Calculated properties

formula & system & functional & remark & result \\
\hline
low-density a-InGaZnO$_4$ model with ρ = 5.53 g·cm⁻³ & O atom (bonded to 2 In and 1 Zn; 2.70 Å from the defect) at interstitial H (charge -1; as H on metal; nearest metals In at 2.0 Å, In at 2.0 Å, Zn at 2.4 Å, Zn at 2.9 Å and In at 3.1 Å) & HSE06 on r2SCAN geometries & such values missed their lab check; a learned potential made the glass; usually not the lowest form at this charge & ¹⁷O C_Q 4.84 MHz \\
amorphous oxide with a metal composition of In:Ga:Zn = 2:1:1 & O atom (bonded to 2 In, 1 Ga and 1 Zn; 3.89 Å from the defect) at interstitial H (charge -1; as H on metal; nearest metals In at 1.8 Å, Zn at 2.0 Å, In at 2.8 Å, In at 2.9 Å and Ga at 2.9 Å) & LAK on r2SCAN geometries & such values missed their lab check; a learned potential made the glass; usually not the lowest form at this charge & ¹⁷O C_Q 2.46 MHz \\
amorphous oxide with a metal composition of In:Ga:Zn = 5:1:6 & O atom (bonded to 3 In; to 4 In without the defect; 2.79 Å from the defect) at interstitial H (charge +1; as a hydroxyl; nearest metals Zn at 2.6 Å, In at 2.7 Å, In at 2.7 Å, In at 2.9 Å and Zn at 2.9 Å) & DFT-r2SCAN & such values missed their lab check; a learned potential made the glass & ¹⁷O C_Q 4.77 MHz; electric field gradient asymmetry parameter 0.20 \\
amorphous oxide with a metal composition of In:Ga:Zn = 10:1:1 & O atom (bonded to 4 In; 3.72 Å from the defect) at interstitial H (charge -1; as H on metal; nearest metals In at 1.9 Å, In at 2.0 Å, Ga at 2.8 Å, Ga at 3.0 Å and In at 3.1 Å) & DFT-r2SCAN & such values missed their lab check; a learned potential made the glass; usually not the lowest form at this charge & ¹⁷O C_Q -3.01 MHz; electric field gradient asymmetry parameter 0.71 \\
amorphous oxide with a metal composition of In:Ga:Zn = 1:1:4 & O atom (bonded to 3 Zn; 3.76 Å from the defect) at an O vacancy (charge 0; the missing O was bonded to 1 In, 1 Ga and 2 Zn; nearest metals Ga at 1.6 Å, Zn at 1.7 Å, In at 2.4 Å, Zn at 2.6 Å and Zn at 3.3 Å) & HSE06 on r2SCAN geometries & such values missed their lab check; a learned potential made the glass & ¹⁷O C_Q -3.95 MHz \\
amorphous oxide with a metal composition of In:Ga:Zn = 1:3:6 & O atom (bonded to 1 In and 3 Zn; to 4 Zn without the defect; 3.83 Å from the defect) at an O vacancy holding two H (charge +2; as one H on metal and a hydroxyl; the missing O was bonded to 1 Ga and 3 Zn; nearest metals Ga at 1.8 Å, Zn at 2.1 Å, Zn at 2.3 Å, Zn at 2.8 Å and Zn at 3.3 Å) & DFT-r2SCAN & such values missed their lab check; a learned potential made the glass; the structure isn't a minimum in HSE06; the sign means little, as η is near 1 & ¹⁷O C_Q 2.13 MHz; electric field gradient asymmetry parameter 1 \\
amorphous oxide with a metal composition of In:Ga:Zn = 3:1:2 & O atom (bonded to 2 In and 2 Zn at 2.05 to 2.16 Å), pristine structure from quench run 7 & r2SCAN with semicore states & such values missed their lab check; a learned potential made the glass & ¹⁷O C_Q -3.00 MHz \\
amorphous oxide with a metal composition of In:Ga:Zn = 2:1:2 & O atom (neighbours Ga at 1.81 Å (which has 4 O), In at 2.01 Å (4 O), Zn at 2.02 Å (4 O); 1.88 Å from the defect) at an O vacancy (charge +2; the missing O was bonded to 2 In, 1 Ga and 1 Zn; nearest metals Ga at 2.1 Å, Zn at 2.4 Å, In at 2.4 Å, In at 2.6 Å and Ga at 3.2 Å) & HSE06 on r2SCAN geometries & such values missed their lab check; a learned potential made the glass & ¹⁷O C_Q 5.45 MHz; electric field gradient asymmetry parameter 0.34 \\
amorphous oxide with a metal composition of In:Ga:Zn = 3:1:1 & O atom (bonded to 3 In and 1 Ga; 3.01 Å from the defect) at an O vacancy holding one H (charge +1; as H on metal; the missing O was bonded to 3 In; nearest metals In at 2.0 Å, In at 2.1 Å, In at 2.2 Å, In at 3.2 Å and Ga at 3.6 Å) & HSE06 on r2SCAN geometries & such values missed their lab check; a learned potential made the glass & ¹⁷O C_Q -2.92 MHz \\
amorphous In-Ga oxide (In:Ga = 1:5) & O atom (bonded to 2 In and 2 Ga; 3.19 Å from the defect) at an O vacancy (charge 0; the missing O was bonded to 3 Ga; nearest metals Ga at 1.4 Å, Ga at 1.5 Å, Ga at 2.3 Å, Ga at 2.7 Å and Ga at 3.4 Å) & DFT-r2SCAN & such values missed their lab check; a learned potential made the glass; includes a lasting rearrangement of the glass & ¹⁷O C_Q -1.91 MHz; electric field gradient asymmetry parameter 0.31 \\
amorphous oxide with a metal composition of In:Ga:Zn = 4:1:1 & O atom (bonded to 2 In and 1 Ga; 3.80 Å from the defect) at interstitial H (charge +1; as a hydroxyl; nearest metals Ga at 2.4 Å, In at 2.7 Å, In at 2.7 Å, Ga at 2.9 Å and Ga at 3.1 Å) & DFT-r2SCAN & such values missed their lab check; a learned potential made the glass & ¹⁷O C_Q 5.04 MHz; electric field gradient asymmetry parameter 0.35 \\
amorphous In-Ga oxide (In:Ga = 3:1) & O atom (bonded to 2 In and 1 Ga; 2.77 Å from the defect) at interstitial H (charge -1; as H on metal; nearest metals In at 1.9 Å, In at 2.0 Å, In at 3.2 Å, In at 3.4 Å and In at 3.5 Å) & LAK on r2SCAN geometries & such values missed their lab check; a learned potential made the glass; usually not the lowest form at this charge & ¹⁷O C_Q 4.05 MHz \\
amorphous In-Ga-O with In:Ga = 1:1 & O atom (bonded to 3 Ga; 2.50 Å from the defect) at an O vacancy holding one H (charge +1; as H on metal; the missing O was bonded to 1 In and 2 Ga; nearest metals Ga at 1.8 Å, In at 2.0 Å, Ga at 2.7 Å, Ga at 3.0 Å and In at 3.2 Å) & LAK on r2SCAN geometries & such values missed their lab check; a learned potential made the glass & ¹⁷O C_Q 4.62 MHz \\